Simulation summary

Crystal & Space group & System & Theory & Remark & Result \\
\hline
BaCo$_2$P$_2$ & No. 139 & - & PET-OMat-S (machine-learned potential) & - & ΔH$_f$ -0.85 eV/atom \\
SnGeSb4Se8 & - & sheet & r²SCAN+rVV10 & doubtful & electron affinity (EA) 5.43 eV \\
AgInAsCl & No. 24 & +2% (001) biaxial strain & PBE & doubtful: the gap is so narrow that the bands may be inverted & CBM effective mass 0.08 m_e \\
Ga$_2$AlSb$_3$ & No. 156 & - & r2SCAN & - & calculated direct gap E$_g$,dir 0.611 eV \\